Relaxed structures from a DFT study of Mn on Ge's site at the 90° Shockley partial in Ge (Fd-3m)

They can include metastable forms and reference structures, such as a clean host or a free molecule. Learned potentials proposed many of the starting structures, and made any amorphous part.

The defect in the dipole's cell (Ge575Mn, charge -1, net moment 4 μB), relaxed in r2SCAN:
576
Lattice="19.6666 -19.7399 -0.006 21.9507 19.7399 -0.0039 0 0 16.0607" pbc="T T T"
Ge 17.24 -16.06 0.047
Ge 17.159 -13.59 0.021
Ge 24.104 -13.563 0.034
Ge 19.476 -12.76 0.021
Ge 26.371 -12.692 0.031
Ge 12.453 -10.295 0.02
Ge 7.802 -6.948 0.045
Ge 10.134 -6.044 0.041
Ge 36.864 2.842 0.025
Ge 32.074 3.516 0.036
Ge 34.394 6.937 0.024
Ge 27.417 9.451 -0.002
Ge 22.748 10.277 -0.006
Ge 29.756 10.288 0.026
Ge 15.834 12.689 0.043
Ge 22.713 12.739 0.026
Ge 18.099 13.554 0.029
Ge 25.025 13.562 0.036
Ge 21.933 -16.861 0.076
Ge 10.123 -3.521 0.063
Ge 5.275 -2.872 0.098
Ge 33.146 -2.914 0.134
Ge 39.457 -0.433 0.057
Ge 9.041 3.027 0.112
Ge 4.536 3.724 0.088
Ge 32.057 6.041 0.053
Ge 18.002 16.005 0.071
Ge 24.919 16.023 0.07
Ge 20.26 16.863 0.059
Ge 4.936 -0.413 0.249
Ge 2.579 0.418 0.167
Ge 9.492 0.649 0.539
Ge 32.463 -0.56 0.686
Ge 11.867 0.666 1.491
Ge 30.2 -0.707 1.675
Ge 16.452 -0.418 1.775
Ge 18.814 0.406 1.846
Ge 27.507 -6.217 1.945
Ge 27.546 -3.79 1.923
Ge 20.772 -3.71 1.92
Ge 13.733 -3.633 1.898
Ge 29.842 -3.091 1.925
Ge 16.137 -2.868 1.899
Ge 23.101 -2.868 1.921
Ge 23.356 -0.412 1.885
Ge 25.69 0.425 1.864
Ge 19.103 2.858 1.904
Ge 26.061 2.871 1.933
Ge 12.308 3.048 1.866
Ge 28.463 3.648 1.941
Ge 21.437 3.699 1.919
Ge 14.622 3.753 1.886
Ge 14.679 6.193 1.929
Ge 10.122 7.099 1.945
Ge 13.66 -13.603 2.036
Ge 20.648 -13.58 2.034
Ge 15.984 -12.759 2.027
Ge 22.943 -12.748 2.033
Ge 15.967 -10.284 1.998
Ge 22.907 -10.294 1.996
Ge 29.777 -10.227 1.951
Ge 18.297 -9.465 1.99
Ge 25.197 -9.454 1.991
Ge 11.289 -9.428 2.03
Ge 32.088 -7.095 1.96
Ge 18.333 -6.998 1.955
Ge 25.212 -7.014 1.959
Ge 11.306 -6.917 2.036
Ge 20.662 -6.172 1.953
Ge 34.352 -6.235 2.043
Ge 13.665 -6.119 1.954
Ge 28.538 6.128 1.983
Ge 21.548 6.161 1.953
Ge 7.851 6.254 2.049
Ge 30.897 6.928 2.044
Ge 16.982 6.99 1.953
Ge 23.878 6.989 1.964
Ge 17.002 9.435 1.993
Ge 30.916 9.434 2.041
Ge 23.912 9.455 1.996
Ge 12.435 10.233 1.96
Ge 19.294 10.275 1.995
Ge 26.241 10.276 2.009
Ge 19.252 12.73 2.028
Ge 26.217 12.749 2.037
Ge 21.542 13.57 2.033
Ge 18.449 -16.866 2.057
Ge 20.747 -16.037 2.068
Ge 6.591 -6.148 2.057
Ge 34.278 -3.798 2.094
Ge 6.511 -3.673 2.09
Ge 36.506 -2.894 2.077
Ge 8.83 -2.771 2.108
Ge 1.408 -0.427 2.13
Ge 40.635 0.402 2.073
Ge 33.351 2.77 2.106
Ge 5.689 2.893 2.104
Ge 35.674 3.658 2.053
Ge 7.911 3.823 2.107
Ge 21.432 16.03 2.065
Ge 23.723 16.854 2.078
Ge 36.073 -0.448 2.166
Ge 6.058 0.443 2.272
Ge 8.435 -0.327 2.473
Ge 33.705 0.331 2.532
Ge 12.934 -0.313 3.577
Ge 29.223 0.31 3.71
Ge 26.843 -0.425 3.826
Ge 15.333 0.422 3.758
Ge 30.941 -3.928 3.941
Ge 17.283 -3.705 3.916
Ge 24.211 -3.697 3.935
Ge 19.642 -2.881 3.925
Ge 26.525 -2.876 3.923
Ge 12.563 -2.763 3.896
Ge 19.915 -0.425 3.874
Ge 22.259 0.422 3.896
Ge 29.635 2.766 3.934
Ge 15.671 2.869 3.887
Ge 22.562 2.876 3.931
Ge 17.992 3.688 3.915
Ge 24.921 3.706 3.943
Ge 11.259 3.932 3.899
Ge 11.264 6.333 3.94
Ge 13.58 7.034 3.944
Ge 17.179 -13.568 4.039
Ge 24.102 -13.565 4.046
Ge 19.491 -12.746 4.037
Ge 26.37 -12.695 4.045
Ge 12.454 -10.291 4.036
Ge 19.461 -10.283 4.003
Ge 26.339 -10.262 4.003
Ge 14.794 -9.456 4.003
Ge 21.772 -9.455 3.999
Ge 28.63 -9.449 3.962
Ge 14.826 -6.971 3.967
Ge 21.804 -6.995 3.967
Ge 28.631 -7.032 3.954
Ge 30.948 -6.327 3.959
Ge 17.179 -6.172 3.958
Ge 24.113 -6.156 3.964
Ge 18.096 6.146 3.954
Ge 25.028 6.172 3.975
Ge 34.404 6.943 4.042
Ge 20.407 6.984 3.964
Ge 27.38 6.977 3.99
Ge 20.439 9.444 3.996
Ge 13.582 9.452 3.968
Ge 27.414 9.459 4.018
Ge 15.871 10.266 4.002
Ge 22.749 10.277 4.005
Ge 29.753 10.295 4.046
Ge 15.835 12.703 4.046
Ge 22.715 12.74 4.032
Ge 18.105 13.564 4.039
Ge 25.026 13.564 4.045
Ge 21.928 -16.861 4.08
Ge 17.279 -16.03 4.068
Ge 7.801 -6.942 4.063
Ge 10.134 -6.043 4.056
Ge 10.124 -3.52 4.078
Ge 33.161 -3.011 4.132
Ge 5.278 -2.869 4.105
Ge 39.601 -0.419 4.134
Ge 2.567 0.416 4.139
Ge 37.236 0.41 4.137
Ge 36.919 2.874 4.068
Ge 9.041 3.028 4.127
Ge 32.081 3.523 4.085
Ge 4.533 3.722 4.097
Ge 32.068 6.046 4.061
Ge 18.001 16.018 4.076
Ge 24.924 16.026 4.077
Ge 20.271 16.86 4.082
Ge 4.929 -0.41 4.236
Ge 32.713 -0.64 4.629
Ge 9.491 0.65 4.553
Ge 11.864 0.666 5.507
Ge 30.347 -0.655 5.612
Ge 16.447 -0.418 5.797
Ge 20.778 -3.705 5.938
Ge 27.593 -3.749 5.934
Ge 13.732 -3.632 5.914
Ge 29.905 -3.041 5.931
Ge 16.135 -2.867 5.917
Ge 23.11 -2.863 5.94
Ge 23.401 -0.41 5.891
Ge 18.807 0.408 5.875
Ge 25.76 0.417 5.859
Ge 19.1 2.861 5.924
Ge 26.078 2.868 5.942
Ge 12.307 3.048 5.883
Ge 28.483 3.638 5.95
Ge 21.433 3.701 5.941
Ge 14.62 3.754 5.904
Ge 14.679 6.195 5.949
Ge 20.667 -13.563 6.05
Ge 15.997 -12.75 6.044
Ge 22.959 -12.733 6.049
Ge 15.973 -10.276 6.015
Ge 22.921 -10.278 6.011
Ge 29.779 -10.227 5.967
Ge 18.303 -9.458 6.007
Ge 11.291 -9.425 6.047
Ge 25.212 -9.436 6.006
Ge 32.092 -7.09 5.975
Ge 18.338 -6.993 5.972
Ge 25.234 -6.992 5.975
Ge 20.668 -6.167 5.97
Ge 27.534 -6.187 5.959
Ge 13.665 -6.117 5.97
Ge 28.546 6.123 5.991
Ge 21.545 6.162 5.97
Ge 16.983 6.991 5.964
Ge 23.874 6.993 5.984
Ge 10.121 7.099 5.96
Ge 17.005 9.435 6
Ge 23.909 9.459 6.012
Ge 12.436 10.236 5.976
Ge 19.298 10.275 6.005
Ge 26.238 10.28 6.026
Ge 19.263 12.729 6.034
Ge 21.556 13.562 6.045
Ge 18.487 -16.848 6.078
Ge 20.775 -16.019 6.085
Ge 13.67 -13.589 6.057
Ge 11.306 -6.914 6.051
Ge 34.365 -6.247 6.06
Ge 6.586 -6.139 6.07
Ge 34.303 -3.813 6.118
Ge 6.508 -3.665 6.104
Ge 36.531 -2.893 6.091
Ge 8.828 -2.768 6.122
Ge 40.785 0.431 6.101
Ge 33.387 2.769 6.128
Ge 5.684 2.893 6.117
Ge 35.704 3.676 6.075
Ge 7.907 3.822 6.121
Ge 7.85 6.254 6.064
Ge 30.906 6.922 6.058
Ge 30.92 9.432 6.053
Ge 26.214 12.754 6.052
Ge 21.453 16.018 6.073
Ge 23.74 16.853 6.091
Ge 1.499 -0.421 6.152
Ge 36.175 -0.436 6.202
Ge 6.042 0.44 6.278
Ge 8.425 -0.325 6.481
Ge 33.798 0.33 6.54
Ge 12.926 -0.313 7.593
Ge 29.328 0.323 7.709
Ge 26.919 -0.415 7.832
Ge 15.323 0.422 7.774
Ge 17.287 -3.701 7.932
Ge 24.236 -3.686 7.949
Ge 19.648 -2.877 7.941
Ge 26.557 -2.86 7.938
Ge 12.56 -2.763 7.912
Ge 19.941 -0.423 7.887
Ge 22.301 0.42 7.908
Ge 29.666 2.78 7.949
Ge 15.669 2.868 7.903
Ge 22.573 2.876 7.945
Ge 17.987 3.694 7.932
Ge 11.256 3.933 7.915
Ge 19.472 -10.272 8.019
Ge 26.346 -10.253 8.019
Ge 14.799 -9.449 8.019
Ge 21.783 -9.445 8.015
Ge 28.636 -9.439 7.978
Ge 14.829 -6.965 7.982
Ge 21.816 -6.985 7.982
Ge 28.643 -7.019 7.97
Ge 30.958 -6.311 7.974
Ge 17.183 -6.167 7.974
Ge 24.128 -6.145 7.979
Ge 30.967 -3.909 7.959
Ge 24.934 3.699 7.956
Ge 18.092 6.153 7.971
Ge 25.032 6.167 7.986
Ge 11.263 6.336 7.957
Ge 13.577 7.042 7.962
Ge 20.405 6.985 7.979
Ge 27.385 6.968 8.002
Ge 20.44 9.443 8.009
Ge 13.58 9.463 7.988
Ge 27.415 9.455 8.03
Ge 15.879 10.254 8.013
Ge 22.749 10.277 8.023
Ge 18.123 13.552 8.046
Ge 21.939 -16.856 8.103
Ge 17.307 -16.011 8.084
Ge 17.198 -13.552 8.056
Ge 24.109 -13.558 8.064
Ge 19.507 -12.733 8.053
Ge 26.375 -12.688 8.061
Ge 12.459 -10.282 8.052
Ge 7.797 -6.937 8.073
Ge 10.132 -6.039 8.07
Ge 10.12 -3.517 8.093
Ge 5.28 -2.869 8.126
Ge 39.721 -0.415 8.111
Ge 37.412 0.441 8.088
Ge 36.958 2.887 8.081
Ge 9.037 3.029 8.142
Ge 32.113 3.528 8.105
Ge 4.541 3.728 8.116
Ge 32.083 6.053 8.075
Ge 34.417 6.954 8.062
Ge 29.75 10.302 8.053
Ge 15.856 12.684 8.054
Ge 22.718 12.739 8.052
Ge 25.028 13.564 8.065
Ge 18.034 16.002 8.079
Ge 24.926 16.026 8.097
Ge 20.299 16.855 8.084
Ge 33.2 -3.029 8.158
Ge 2.6 0.423 8.179
Ge 4.948 -0.408 8.268
Ge 32.786 -0.654 8.645
Ge 9.478 0.65 8.569
Ge 11.855 0.665 9.523
Ge 30.427 -0.623 9.653
Ge 16.447 -0.417 9.805
Ge 13.731 -3.63 9.929
Ge 29.934 -3.002 9.945
Ge 16.134 -2.866 9.93
Ge 23.447 -0.408 9.908
Ge 18.808 0.41 9.877
Ge 25.831 0.411 9.885
Ge 19.102 2.862 9.935
Ge 12.304 3.046 9.897
Ge 14.617 3.752 9.918
Ge 15.981 -10.266 10.03
Ge 22.927 -10.273 10.028
Ge 29.783 -10.216 9.984
Ge 18.31 -9.451 10.022
Ge 25.219 -9.427 10.022
Ge 32.098 -7.059 10
Ge 18.344 -6.987 9.986
Ge 25.247 -6.982 9.992
Ge 20.675 -6.161 9.984
Ge 27.549 -6.171 9.976
Ge 13.665 -6.115 9.985
Ge 20.789 -3.7 9.951
Ge 27.62 -3.732 9.953
Ge 23.126 -2.858 9.953
Ge 26.095 2.867 9.956
Ge 28.497 3.628 9.972
Ge 21.436 3.703 9.952
Ge 28.551 6.118 10.004
Ge 14.678 6.192 9.962
Ge 21.546 6.165 9.985
Ge 16.979 6.994 9.984
Ge 23.877 6.991 9.997
Ge 10.124 7.108 9.977
Ge 17.002 9.44 10.024
Ge 23.911 9.457 10.028
Ge 12.436 10.259 9.997
Ge 19.299 10.266 10.02
Ge 26.24 10.277 10.041
Ge 19.266 12.715 10.048
Ge 18.487 -16.85 10.103
Ge 20.776 -16.018 10.106
Ge 13.691 -13.577 10.072
Ge 20.669 -13.561 10.069
Ge 16.01 -12.737 10.06
Ge 22.961 -12.729 10.066
Ge 11.29 -9.418 10.06
Ge 11.305 -6.91 10.065
Ge 34.391 -6.267 10.065
Ge 6.588 -6.144 10.089
Ge 34.353 -3.846 10.128
Ge 6.507 -3.669 10.124
Ge 36.57 -2.898 10.077
Ge 8.826 -2.769 10.141
Ge 36.393 -0.418 10.094
Ge 40.785 0.427 10.14
Ge 33.426 2.789 10.143
Ge 5.687 2.897 10.137
Ge 35.732 3.69 10.091
Ge 7.91 3.827 10.139
Ge 7.853 6.26 10.082
Ge 30.9 6.945 10.056
Ge 30.916 9.447 10.057
Ge 26.215 12.751 10.07
Ge 21.554 13.561 10.063
Ge 21.452 16.018 10.095
Ge 23.74 16.853 10.111
Ge 1.5 -0.42 10.181
Ge 6.045 0.444 10.311
Ge 34.099 0.379 10.377
Ge 8.426 -0.326 10.507
Ge 12.928 -0.313 11.606
Ge 29.456 0.297 11.822
Ge 15.327 0.422 11.787
Ge 17.286 -3.701 11.944
Ge 19.647 -2.877 11.949
Ge 12.56 -2.763 11.928
Ge 19.932 -0.423 11.888
Ge 26.995 -0.422 11.871
Ge 22.287 0.421 11.899
Ge 15.67 2.868 11.916
Ge 17.99 3.692 11.944
Ge 11.258 3.932 11.931
Ge 19.468 -10.277 12.035
Ge 26.359 -10.236 12.034
Ge 14.798 -9.448 12.033
Ge 21.78 -9.447 12.03
Ge 28.652 -9.408 11.993
Ge 14.829 -6.965 11.996
Ge 21.817 -6.986 11.996
Ge 28.673 -6.977 11.989
Ge 17.182 -6.167 11.987
Ge 30.987 -6.216 11.996
Ge 24.129 -6.144 11.994
Ge 31.017 -3.78 11.999
Ge 24.243 -3.685 11.963
Ge 26.569 -2.858 11.958
Ge 29.691 2.777 11.97
Ge 22.573 2.876 11.954
Ge 24.935 3.698 11.964
Ge 18.094 6.151 11.986
Ge 25.035 6.166 12
Ge 11.263 6.334 11.971
Ge 13.578 7.037 11.974
Ge 20.406 6.987 11.996
Ge 27.389 6.964 12.016
Ge 20.438 9.447 12.03
Ge 13.581 9.457 11.998
Ge 27.417 9.451 12.045
Ge 15.872 10.264 12.04
Ge 22.749 10.277 12.039
Ge 21.937 -16.856 12.125
Ge 17.289 -16.025 12.105
Ge 17.188 -13.562 12.074
Ge 24.112 -13.553 12.081
Ge 19.499 -12.739 12.07
Ge 26.38 -12.676 12.077
Ge 12.46 -10.278 12.063
Ge 7.8 -6.945 12.092
Ge 10.133 -6.042 12.087
Ge 10.12 -3.519 12.11
Ge 33.302 -2.964 12.144
Ge 5.276 -2.87 12.145
Ge 37.377 0.4 12.15
Ge 36.94 2.858 12.111
Ge 32.106 3.578 12.11
Ge 4.541 3.731 12.135
Ge 32.075 6.08 12.056
Ge 34.41 6.962 12.065
Ge 29.754 10.291 12.073
Ge 15.841 12.698 12.094
Ge 22.714 12.739 12.071
Ge 18.121 13.534 12.056
Ge 25.025 13.564 12.082
Ge 18.026 15.973 12.083
Ge 24.922 16.026 12.118
Ge 20.286 16.847 12.107
Ge 39.697 -0.426 12.15
Ge 2.579 0.42 12.216
Ge 9.039 3.028 12.159
Ge 4.935 -0.41 12.295
Ge 33.67 -0.568 12.578
Ge 9.486 0.649 12.587
Ge 11.861 0.665 13.539
Ge 16.451 -0.418 13.819
Ge 13.732 -3.632 13.943
Ge 16.136 -2.867 13.944
Ge 30.391 -0.594 13.922
Ge 35.979 -0.581 13.906
Ge 23.407 -0.412 13.896
Ge 18.812 0.408 13.889
Ge 25.77 0.409 13.858
Ge 19.103 2.861 13.948
Ge 12.307 3.046 13.912
Ge 14.621 3.752 13.932
Ge 15.967 -10.285 14.044
Ge 22.922 -10.279 14.042
Ge 29.777 -10.224 13.996
Ge 18.296 -9.464 14.036
Ge 25.213 -9.432 14.037
Ge 32.083 -7.081 14.001
Ge 18.335 -6.997 14
Ge 25.241 -6.987 14.006
Ge 20.666 -6.17 13.997
Ge 27.541 -6.171 13.994
Ge 13.665 -6.118 14
Ge 20.779 -3.707 13.961
Ge 27.616 -3.733 13.976
Ge 29.921 -2.984 14.009
Ge 23.112 -2.865 13.96
Ge 26.086 2.86 13.965
Ge 28.492 3.621 13.982
Ge 21.437 3.7 13.964
Ge 28.553 6.11 14.019
Ge 14.679 6.192 13.976
Ge 21.547 6.163 13.999
Ge 16.982 6.992 13.999
Ge 23.878 6.99 14.01
Ge 10.12 7.102 13.989
Ge 17.002 9.436 14.039
Ge 23.911 9.456 14.043
Ge 12.43 10.243 14
Ge 19.295 10.276 14.042
Ge 18.472 -16.861 14.119
Ge 20.764 -16.026 14.123
Ge 13.649 -13.609 14.076
Ge 20.661 -13.569 14.084
Ge 15.976 -12.762 14.071
Ge 22.954 -12.735 14.082
Ge 11.29 -9.427 14.076
Ge 11.306 -6.916 14.081
Ge 34.351 -6.249 14.109
Ge 6.588 -6.146 14.104
Ge 6.508 -3.671 14.14
Ge 36.559 -2.96 14.089
Ge 33.33 2.718 14.1
Ge 35.639 3.649 14.084
Ge 7.851 6.255 14.096
Ge 30.911 6.916 14.08
Ge 30.92 9.425 14.079
Ge 26.24 10.276 14.055
Ge 19.255 12.731 14.076
Ge 26.215 12.749 14.085
Ge 21.548 13.561 14.083
Ge 21.437 16.017 14.116
Ge 23.727 16.851 14.132
Ge 34.302 -3.82 14.187
Ge 8.828 -2.77 14.156
Ge 1.462 -0.426 14.221
Ge 40.724 0.413 14.188
Ge 5.687 2.893 14.153
Ge 7.909 3.823 14.154
Ge 6.047 0.441 14.327
Ge 8.428 -0.327 14.522
Mn 32.593 0.39 14.496
Ge 12.933 -0.314 15.621
Ge 29.106 0.308 15.825
Ge 15.332 0.421 15.801
Ge 12.563 -2.764 15.942
Ge 19.932 -0.426 15.903
Ge 26.763 -0.422 15.909
Ge 22.285 0.419 15.914
Ge 15.672 2.868 15.931
Ge 11.259 3.932 15.945
Ge 19.453 -10.294 16.048
Ge 26.342 -10.258 16.049
Ge 14.791 -9.457 16.048
Ge 21.766 -9.462 16.044
Ge 28.632 -9.443 16.008
Ge 14.826 -6.971 16.012
Ge 21.799 -7.001 16.01
Ge 28.636 -7.024 16.002
Ge 30.952 -6.317 16.008
Ge 17.179 -6.171 16.002
Ge 24.108 -6.161 16.007
Ge 30.963 -3.916 16.008
Ge 17.285 -3.704 15.958
Ge 24.209 -3.704 15.976
Ge 19.646 -2.881 15.964
Ge 26.518 -2.877 15.97
Ge 36.989 0.351 16.049
Ge 29.618 2.752 16.008
Ge 22.57 2.874 15.969
Ge 17.992 3.69 15.96
Ge 24.931 3.697 15.975
Ge 18.095 6.149 16.001
Ge 25.035 6.165 16.013
Ge 11.263 6.334 15.985
Ge 13.577 7.037 15.987
Ge 20.407 6.986 16.01
Ge 27.389 6.967 16.027
Ge 20.437 9.446 16.045
Ge 13.577 9.457 16.009
Ge 15.87 10.257 16.053
